compound & space group & case & method & calculated E$_{gap}$ [eV] \\
\hline
Sr2Sc2O5 & P4/mmm & -0.75% biaxial strain in the (100) plane & r2SCAN meta-GGA & 2.50 \\
CoI$_3$ & C2/m & - & HSE06 hybrid DFT & 1.58 \\
PdAu$_2$Zn$_2$ & R$\bar{3}$m & - & PBEsol+SOC & 0.00 \\
C$_9$H$_7$As$_3$ & P$\bar{1}$ & 4 GPa & HSE06+D3(BJ) & 0.72 \\